First-principles data

PBEsol predicts that Mn on Ir's site in Ir in Fm-3m has a Mn defect site moment along the supercell's total magnetic moment of 2.40 μ_B.